First-principles data

| Formula | Space group | Case | Theory | Remark | Result |
|---|---|---|---|---|---|
| first intermediate (IM1) in the aqueous reaction of the OH⁻ ion with Si(NH2)2(OH)-NH2 (silicon nitride cluster model, Si-N cleavage) | - | 3 further explicit waters, etchant at 1 mol/L, associative path; at this point: adduct | ωB97M-V/SMD//B3LYP-D4 | - | Si-N Wiberg bond order (bond to the leaving group) 0.68; intrinsic atomic orbital charge on the central Si 1.74 e; intrinsic atomic orbital charge on the leaving N -1.00 e |
| gaseous RhOBr2 | - | name: dibromooxorhodium | r2SCAN-D4//ωB97X-D3(BJ) | not checked against measurements | vertical ionization energy 9.58 eV; adiabatic ionization energy 9.55 eV; vertical electron affinity 2.57 eV; adiabatic electron affinity 3.23 eV; anion vertical detachment energy 3.72 eV |
| diamond cubic Si | - | silicon vacancy paired with a substitutional aluminum atom, net spin 1 μB at charge 0 and 2 μB at charge -1 | r2SCAN | the spin is unsure; this method missed its lab check | transition level above valence band (0/-1) 0.30 eV; transition level below conduction band (0/-1) 0.47 eV |
| amorphous In2O3 with one added water molecule (intact or forming two hydroxyl groups) | - | at a site beside a void where it rests at charge 0 as two hydroxyls, with O bonded to In at 2.14 Å, In at 2.20 Å, and O bonded to In at 2.15 Å, In at 2.22 Å, In at 2.23 Å | HISS | a learned potential made the glass; not checked against measurements, and a related check on crystals missed; one site in one model | energy as two hydroxyls less that as the whole molecule -0.89 eV |
| bare Ru(0001) slab | - | O atom (bonded to H and C) of intact adsorbed EtCOOH, coverage 0.99 per nm² | r2SCAN+rVV10 | - | bond length O-H 1.00 Å; bond length O-C 1.31 Å; height above the adsorbate-free surface's top heavy atom 3.1 Å |
| gaseous CFBrI | - | name: bromofluoroiodomethyl radical | CCSD(T)//ωB97X-D3(BJ) | not checked against measurements | vertical ionization energy 8.42 eV; vertical electron affinity 1.06 eV; adiabatic electron affinity 2.45 eV; anion vertical detachment energy 3.37 eV |
| non-crystalline In–Ga–Zn oxide with [In]:[Ga]:[Zn] = 2:1:1 | - | O atom (bonded to 3 In and 1 Ga; 2.87 Å from the defect) at an O vacancy holding two H (charge 0; as two H on metals; the missing O was bonded to 4 In; nearest metals In at 1.9 Å, In at 2.4 Å, In at 2.6 Å, In at 3.5 Å and In at 3.6 Å) | HSE06 on r2SCAN geometries | such values missed their lab check; a learned potential made the glass; includes a lasting rearrangement of the glass | quadrupole coupling C_Q of ¹⁷O 4.05 MHz |
| gas-phase reaction AsF3 → AsF2 + F | - | - | CCSD(T)//PBE0-D3(BJ) | - | bond dissociation enthalpy at 298 K 480.1 kJ/mol |
| SiCl2SiCl3 adsorbed on tetragonal MoSi2(110) with mixed Mo/Si termination | - | - | rev-vdW-DF2 | - | net Bader charge on the adsorbate -0.56 e; work function change on adsorption (one adsorbate per 1.25 nm²) 0.57 eV; highest harmonic wavenumber of the adsorbate 546 cm-1 |
| initially bare W(110), after adsorbing 28.3 H per nm² | - | removal of one surface atom as WH(g), 0.85 nm² cell | rev-vdW-DF2//r2SCAN+rVV10 | not checked against measurements; an upper bound | removal energy (at the easiest site found, with any ligands taken from the surface) 8.12 eV |
| SiGe (F-43m) with B on 0.926% of the Si sites (2.2×10²⁰ cm⁻³) | - | ordered alloy, periodic array of neutral dopants, at the undoped r2SCAN lattice, no spin-orbit coupling | TASK on r2SCAN geometries | the same calculation in HSE06 missed its lab check | optical effective mass of the holes 0.264 m_e; unscreened plasma energy 1.06 eV |
| subsurface interstitial O under the Si-terminated C54-TiSi2(111) surface | - | axes a < b < c, the most weakly bound atom of an adsorbed layer of 4.4 O atoms/nm² (3 per cell), with the others left on the surface, most stable site 2.15 to 4.3 Å deep | rev-vdW-DF2 | this method missed its lab check on pure metals; the clean surface is partly reconstructed | energy relative to O on the surface 2.14 eV |
| overall reaction MoF5(g) + (5/6) B2H6(g) → Mo(s) + (5/3) BF3(g) + (5/2) H2(g) | - | - | RPBE//rev-vdW-DF2 | this method missed its lab check, putting depositions too far uphill | electronic reaction energy -4.04 eV; reaction free energy with each gas at 1 bar (200 °C) -5.40 eV; reaction free energy with each gas at 1 bar (300 °C) -5.63 eV; reaction free energy with each gas at 1 bar (400 °C) -5.87 eV |
| Ir(111), with a quarter layer of O in fcc hollows (2×2) | - | F atom (bonded to Ir of the surface) of intact adsorbed ClF3, coverage 0.98 per nm² | r2SCAN on r2SCAN+rVV10 geometries | partly dissociated, with a bond stretched by over 18%; at best metastable, as a reacted form is lower | Bader charge of F (ground state) -0.57 e; Bader charge of F (with the core hole, counting its charge) -0.01 e; adsorbate's gain of Bader electrons with the core hole (which overstates the charge transfer) 0.59 |
| one V atom on free-standing pristine monolayer 1H-WSe2 | - | - | r2SCAN+rVV10 | this method missed its lab check; a lower state that displaces an atom of the sheet isn't counted | binding energy (at its deepest site, against the free atom, positive if bound) 1.59 eV; energy relative to bulk V (at its deepest site) 3.32 eV |
| bare Cu(111) | - | (cyclopentadienyl)tris(dimethylamido)hafnium adsorbed on a full inhibitor layer of iodoethane (bound by EtI → C2H5* + I*; 2.7 per nm²), 1.48 nm² cell, gas at 10 Pa | transition-state theory on r2SCAN+rVV10 | not checked against measurements; with estimated vibrations | log10 of the equilibrium fractional coverage by the intact molecule, ignoring reactions (250 °C) -8.2 |
| non-crystalline In–Ga–Zn oxide with [In]:[Ga]:[Zn] = 5:1:6 | - | In atom (bonded to 5 O; to 4 O without the defect; 3.18 Å from the defect) at an O vacancy (charge +2; the missing O was bonded to 1 In and 3 Zn; nearest metals Zn at 1.8 Å, Zn at 2.4 Å, Zn at 2.5 Å, Zn at 2.9 Å and In at 3.2 Å) | LAK on r2SCAN geometries | such values missed their lab check, which had only other elements; a learned potential made the glass | quadrupole coupling C_Q of ¹¹⁵In -178 MHz |
| tetragonal ZrO2 (P42/nmc) with cation sites 3.12% occupied by Ge and O sites 1.56% vacant, uncompensated | - | stress-free, one quasi-random Zr31GeO63 cell | r2SCAN | not checked against measurements | calculated band gap (counting any defect levels) 3.2 eV |
| fluorinated bixbyite Y2O3(111), with 3.1 F per nm² | - | reaction YCl2* + F* + HCl(g) → YCl3* + HF(g) at a top Y atom (originally bonded to 3 O and 3 F), 1.94 nm² cell | RPBE//r2SCAN+rVV10 | not checked against measurements; a state may be metastable | reaction energy of the ligand's uptake 0.29 eV |
| amorphous SiC:H dielectric whose H atomic fraction is 42% (represented by Si40C44H60) | - | reaction Si-Si + HCl → Si-Cl + H-Si of one molecule with one Si-Si bond, at one 2.28 Å bond picked for a low transition state, with the attacked Si bonded to 2 C and 2 Si, and the leaving Si to 3 C and 1 Si at angles of 103°, 112° and 117° to the bond | rev-vdW-DF2 on r2SCAN+rVV10 geometries | not checked against measurements; the glass is a bond-switching model | energy of the molecule beside the bond before it reacts (relative to the free gas and the empty glass) 0.30 eV |
| adsorbate-free amorphous HfO2 | - | reaction Hf(acac)2* + Hacac(g) → Hf(acac)3* + H* (on O) at a top Hf atom (originally bonded to 5 O), 1.19 nm² cell | HSE06-D3(BJ)//r2SCAN+rVV10 | not checked against measurements; a state may be metastable; crowded by its periodic images; one patch of a glass that a learned potential made | reaction energy of the ligand's uptake -1.15 eV |
| 6-cation-layer free-standing (100) slab of C2/m θ-Al2O3 | - | indexed on a 11.8 × 2.9 × 5.6 Å cell, 2×1 cell, with 3 HF taken up on each face per 33 Å² cell | r2SCAN+rVV10 | not checked against measurements; some molecules are loosely bound and turn easily; sensitive to the arrangement of H; the k-mesh can miss a band edge | electron affinity (from the bulk band edge, mean of both faces) 2.49 eV |
| clean Si(001)-2x1 | - | reaction AsH3(g) → AsH2* + H* (dissociative adsorption; AsH2 goes to the Ga atom and H to the Si atom) at the two atoms of one dimer (bare Si and bare Ga), 2.36 nm² cell | rev-vdW-DF2//r2SCAN+rVV10 | r2SCAN+rVV10 missed its lab check on barriers; a lower path may exist | transition-state energy (relative to the separated reactants) 0.06 eV; reverse barrier 1.65 eV |
| NaBi | P4/mmm | r2SCAN structure | LAK | without dispersion, so weakly bound layers or chains may lie too far apart; the lattice has imaginary phonons at 295 K in one or more functionals | mean Fermi velocity 14.7 ×10⁵ m/s |